compound & space group & case & theory & remark & result \\
\hline
titanium impurity at the CSL Σ3 (112)[1-10] symmetric tilt boundary in face-centred cubic rhodium & - & substituted for Rh where the boundary is most open, one solute atom per 0.71 nm² of grain boundary & DFT-r2SCAN & this method missed its lab check & energy of the segregated solute minus that of the solute on a substitutional site in bulk Rh 0.18 eV \\
w-GaN:In with In at 16.7% of cation sites & - & (0001) thin film under +1% biaxial strain, one quasirandom Ga$_{40}$In$_8$N$_{48}$ supercell & r2SCAN+rVV10 & this method missed its lab check & ε$_∞$,⊥ 5.83; ε∞ (E ∥ c) 5.92 \\
an extra Ca atom in amorphous SiBCN with 8% H & - & mean over cells' lowest sites & PBEsol on r2SCAN geometries & not checked against measurements; the glass is a bond-switching model; the guest binds to a flaw of the glass in some cells; a charge between them is left out, as it didn't stay on the guest & charge-state transition level (2+/0) referenced to the VBM 0.32 eV \\
Al–Ti co-doped polar o-phase HfO$_2$ (Pca2_1) with Al on 12.5% and Ti on 6.25% of cation sites, compensated by vacancies on 3.12% of O sites & - & mechanically free, single SQS configuration Hf$_{26}$Al$_4$Ti$_2$O$_{62}$, uniform polarization flip, spacer layers turn polar and polar layers turn into spacers & HSE06 on r2SCAN+rVV10 geometries & the polar phase is strongly distorted & calculated bandgap (at the transition state) 4.67 eV \\
Cu & Fm-3m & ruthenium as a solute on the (111) face, unreconstructed stepped (332) slab, type-B close-packed step edge with a triangular microfacet, terraces 11.7 Å across, 7.6 Å of step per Ru impurity, with Ru on an outermost-layer Cu site at the centre of the terrace taken as zero & DFT-PBEsol & not checked against measurements & site energy of the solute embedded in the step edge in place of one copper atom 0.52 eV; relative energy of the solute on a first-layer Cu lattice site at the base of the step -0.31 eV; site energy as a step-attached adatom (extra Cu atom referenced to the bulk) 1.30 eV; energy of the terrace adatom site, with the extra Cu atom at its bulk chemical potential 2.47 eV \\
first transition state in the aqueous oxidation of the Si-Si bond of Si(SiH3)(OH)F-SiH3 (a cluster model of silicon) by HO2⁻ & - & 3 further explicit waters, etchant at 1 mol/L, multistep oxidation; at this point: Si-O forms and 2 H transfers & ωB97M-V/SMD//B3LYP-D4 & - & Si(central)–Si(leaving) Wiberg index 0.92; IAO net charge q(Si) of the central atom 1.14 e; IAO charge on the leaving Si 0.34 e; WBI of the forming Si–O bond 0.10 \\
WSi$_2$ & I4/mmm & self-supporting film (orientation (110), thickness 1.36 nm), d = 6 ML, current parallel to [1-10], T = 300 K & DFT-r2SCAN & not checked against measurements & ballistic conductance per unit width G/W 6.83 G₀/nm; specific ballistic conductance G$_b$/A 0.388 ×10¹⁵ S/m²; (G$_{bal}$/A)/(G$_{bal}$/A)_bulk 2.96; bulk-normalized conductivity (CRTA, same τ as bulk) 1.34 \\
clean monoclinic WO$_3$(001) & - & ordered monolayer of the carboxylic acid C12H24O2 (R-COOH → RCOO* + H*, R = undecyl, H* on a surface anion), grafting density 3.69 molecules/nm², 2 per simulation cell & r2SCAN+rVV10 on rev-vdW-DF2 geometries & not checked against measurements; protons moved, so the layer isn't quite the equation's product & energy change per molecule on reaction of the gas with the uncoated surface (negative if energy is released) -2.23 eV \\
NHF → NF + H (gas phase) & - & - & CCSD(T)//ωB97X-D3(BJ) & not checked against measurements & bond dissociation energy at 0 K 3.15 eV \\
gas-phase dissociative electron attachment e⁻ + Ta(NEt)H3 → TaH3 + NEt⁻ & - & - & CCSD(T)//ωB97X-D3(BJ) & not checked against measurements; spin-contaminated & minimum energy thermochemically required for the reaction at 0 K 6.53 eV \\
H/Ge(110) at a coverage of one H on every top-layer Ge atom & - & etch step (*Ge)(*GeH)2GeH + HCl(g) → (*Ge)(*GeH)2GeCl + H2(g) (HCl replacing H), simulation box with 1.36 nm² in-plane area & HSE06-D3(BJ)//r2SCAN+rVV10 & r2SCAN+rVV10 missed its lab check on barriers; a state may be no true minimum & reverse barrier from the adsorbed products 1.94 eV \\
gas-phase dissociative electron attachment e⁻ + Se(vinyl) → Se + C2H3⁻ & - & - & ωB97M-V//ωB97X-D3(BJ) & not checked against measurements & minimum energy thermochemically required for the reaction at 0 K 2.50 eV \\
the gas-phase ion-pair formation e⁻ + GeCl2(SMe2) → GeCl(SMe2)⁺ + Cl⁻ + e⁻ & - & - & PBE0-D3(BJ)//ωB97X-D3(BJ) & not checked against measurements & minimum energy thermochemically required for the reaction at 0 K 6.78 eV \\
the gas-phase dissociative electron attachment e⁻ + Si(O)MeCl → SiOCl + CH3⁻ & - & - & ωB97M-V//ωB97X-D3(BJ) & not checked against measurements & minimum energy thermochemically required for the reaction at 0 K 3.65 eV \\
one tungsten atom on an unsupported, defect-free monolayer of 1H-WSe$_2$ & - & - & HSE06+rVV10 on r2SCAN+rVV10 geometries & not checked against measurements; assumes that the spin changes freely; a lower state that displaces an atom of the sheet isn't counted & permeation barrier across the sheet, referenced to the lowest-energy site 2.52 eV \\
AlN(0001), with three F for every four top Al atoms & - & surface Al atom (bonded to 3 N, and to Cl of the adsorbate; 1.7 Å below the adsorbate-free surface's top heavy atom; one of 2 alike) beside intact adsorbed HfCl4, coverage 1.00 per nm² & r2SCAN+rVV10 & the slab has an unscreened polarization field; a bond of the surface opens & shortest Al–N bond 1.87 Å; longest Al-N bond distance 1.90 Å; Al–Cl bond length to the adsorbate 2.30 Å \\
parallel-stacked bilayer SnS$_2$ in the AbC BcA configuration & - & stacking written from the bottom layer up, anion sites capitalized & HSE06 on r2SCAN+rVV10 geometries & not checked against measurements & calculated bandgap 2.25 eV \\
reaction CoH(PF3)4(g) + 3/2 SiH3Cl(g) → CoSi(s) + 1/2 SiHCl3(g) + 4 PF3(g) + 5/2 H2(g) & - & - & ωB97M(2) with measured sublimation enthalpies and rev-vdW-DF2's formation energy of the solid & the same calculation in ωB97M-V missed its lab check & reaction enthalpy at 298 K 2.61 eV \\
Ni$_3$Si & Pm-3m & bound F–vacancy pair, with the vacancy on the Ni site, & r2SCAN+rVV10 on rescaled r2SCAN geometries & not checked against measurements & log₁₀ c$_v$ for 50% F trapping at 100 °C (c$_v$ in vacancies per host atom) -32.7; log₁₀ c$_v$ for 50% F trapping at 400 °C (c$_v$ in vacancies per host atom) -18.6; log₁₀ c$_v$ for 50% F trapping at 800 °C (c$_v$ in vacancies per host atom) -12.1 \\
(101)-oriented α-cristobalite SiO$_2$ with a single-silanol surface concentration of 4.9 × 10¹⁴ cm⁻² & - & Hf atom (in C2H7HfO2; bonded to H and 2 O, and to 2 O of the surface) of the adsorbed product of the step O-Hf(OMe)3* → O-HfH(OMe)2* + H2C=O (earlier: Hf(OMe)4 monomer binds at O-H and loses OMe as MeOH), θ = 0.61 nm⁻² & r2SCAN+rVV10 & the product may have lower forms & r(Hf-H) 1.84 Å; shortest Hf–O bond 1.95 Å; longest Hf-O bond distance 2.01 Å; minimum adsorbate–substrate bond length d(Hf–O) 1.94 Å; longest adsorbate–surface Hf–O bond 2.33 Å; vertical position with respect to the top non-H surface atom prior to adsorption 1.1 Å \\
SiO$_2$/Si(001) system with nitrogen incorporation & - & O atom (bonded to 2 Si at 1.62 to 1.65 Å with an angle of 153°; 3.1 Å from the defect's centre; 0.9 Å into the amorphous SiO2 from the interface) at an N dangling bond (backed by two Si) with S in place of the N (charge 0; 2.1 Å into the amorphous SiO2 from the interface) in a stack & PBEsol ΔSCF on HSE06 geometries & atoms' shifts narrowly missed their lab check; one small model of the interface & core-level shift (CLS) of O 1s from its mean binding energy inside the pristine (defect-free) amorphous SiO$_2$ -0.70 eV; oxygen 1s chemical shift excluding final-state screening, referred to the average photoemission line inside the amorphous SiO$_2$ film without the defect 0.25 eV; total minus initial-state O 1s BE shift, both measured from the mean line inside the amorphous SiO$_2$ with the defect absent -0.95 eV \\
the reaction Al(N(CH3)2)3* + TiF4* → Al(N(CH3)2)3F* + TiF3* on Al-terminated Al3Ti(110) & - & - & rev-vdW-DF2 & this method puts whole depositions too far uphill & energy change of the surface reaction, each species adsorbed on its own 0.83 eV \\
amorphous In-Ga-Zn oxide (In:Ga:Zn = 2:1:1) & - & O atom (bonded to 1 In, 2 Ga and 1 Zn; 3.44 Å from the defect) at an O vacancy holding one H (charge -1; as H on metal; the missing O was bonded to 1 Ga and 2 Zn; nearest metals Zn at 1.6 Å, Ga at 1.6 Å, Zn at 2.2 Å, Zn at 2.6 Å and In at 3.3 Å) & HSE06 on r2SCAN geometries & such values missed their lab check; a learned potential made the glass; the structure isn't a minimum in HSE06; it may ionize in a larger cell; metals trap two of the electrons, and in HSE06 such forms are almost never as stable as charge +1; the sign means little, as η is near 1 & ¹⁷O C_Q 3.87 MHz \\
interstitial N inside the layer in free-standing monolayer 2H-WS2 & - & - & r2SCAN+rVV10 & the same atoms are lower as another defect; such values missed their lab check & charge-state transition level (1+/0) referenced to the VBM -0.08 eV; charge-state transition level (1+/0) under the CBM 2.06 eV; absolute (+1/0) transition level (vacuum level = 0) -6.04 eV; charge-state transition level (0/1-) referenced to the VBM 1.61 eV; charge-state transition level (0/1-) under the CBM 0.37 eV; absolute (0/-1) transition level (vacuum level = 0) -4.35 eV \\
reduction half-reaction [Mo(OH)$_3$(H$_2$O)$_3$]⁺ + H⁺ + e⁻ ⇌ [Mo(OH)$_2$(H$_2$O)$_4$]⁺ in aqueous solution & - & - & LC-ωPBE-D3(BJ)/SMD//B3LYP-D4 with no outer waters & the same calculation in ωB97M-V/SMD missed its lab check; the method's mean absolute error on like measurements is 0.44 V & standard reduction potential E° versus the standard hydrogen electrode -0.01 V \\
MoS$_2$ & P6$_3$/mmc & 2H structure, tensile strain applied along [2-1-10], other strain components free to relax & optB88-vdW & the structure may change to another form before the highest stress & true tensile stress at 14.7% strain 15.2 GPa; true tensile stress at 15% strain 15.4 GPa; true tensile stress at 16.2% strain 15.7 GPa; true tensile stress at 17.5% strain 16.1 GPa; true tensile stress at 20% strain 16.6 GPa; true tensile stress at 22.5% strain 16.6 GPa \\
amorphous In-Ga-Zn-O (In:Ga:Zn = 1:3:6) & - & O atom (bonded to 2 Ga and 2 Zn; 3.26 Å from the defect) at interstitial H (charge -1; as a hydroxyl; nearest metals Ga at 2.3 Å, Zn at 2.4 Å, Zn at 2.7 Å, Zn at 2.8 Å and In at 3.0 Å) & DFT-r2SCAN & such values missed their lab check; a learned potential made the glass; metals trap two of the electrons, and in HSE06 such forms are almost never as stable as charge +1 & ¹⁷O C_Q -2.60 MHz; electric-field-gradient (EFG) asymmetry η 0.44 \\
free-standing cubic (P-43m) ZrO$_2$(111) slab with 5 cation layers & - & each face with 2 O exchanged for NH per 45 Å² & PBEsol on r2SCAN+rVV10 geometries & not checked against measurements; the film left that phase as it relaxed, and what it became depends on the search; sensitive to the arrangement of H & unsigned vacuum potential jump ΔV$_{vac}$ between opposite faces 0.00 eV \\
formation of dissolved [Pt(SO$_4$)(H$_2$O)$_3$] from [Pt(H$_2$O)$_4$]²⁺ and SO$_4$²⁻ in water with release of H$_2$O & - & ligand, in any protonation state: sulfate & PBE0-D3(BJ)/SMD//B3LYP-D4 with 12 explicit outer waters & the same calculation in ωB97M-V/SMD missed its lab check; the method's mean absolute error on like measurements is 2.2 log units & log10 of the stability constant at 25 °C 5.1 \\
the aqueous equilibrium [Cu(C3H4N2)(H2O)5]²⁺ + C3H4N2 ⇌ [Cu(C3H4N2)2(H2O)4]²⁺ + H2O & - & ligand, in any protonation state: pyrazole & ωB97M-V/SMD//B3LYP-D4 with no outer waters & this method missed its lab check; the method's mean absolute error on like measurements is 8.1 log units & log10 of the stability constant at 25 °C 3.5; ΔG° of reaction at 25 °C -20.0 kJ mol⁻¹ \\
amorphous In-Ga-Zn oxide (In:Ga:Zn = 4:2:3) & - & Ga atom (bonded to 4 O; 3.94 Å from the defect) at interstitial H (charge +1; as a hydroxyl; nearest metals Ga at 2.5 Å, In at 2.5 Å, In at 2.6 Å, Ga at 2.7 Å and In at 2.8 Å) & LAK on r2SCAN geometries & such values missed their lab check; a learned potential made the glass & ⁷¹Ga C_Q 14.3 MHz \\
(Mg, Hf)-codoped w-GaN with Mg on 4.17% and Hf on 4.17% of cation sites & - & zero pressure, single Ga$_{44}$Mg$_2$Hf$_2$N$_{48}$ SQS realization, uniform (no nucleation or domain walls) switching through the layered hexagonal structure & DFT-PBEsol & the same calculation in r2SCAN+rVV10 missed its lab check; real films switch at far lower fields & intrinsic switching field from the maximum slope of the energy path, forward 34.8 MV/cm; intrinsic switching field from the maximum slope of the energy path, backward 34.0 MV/cm \\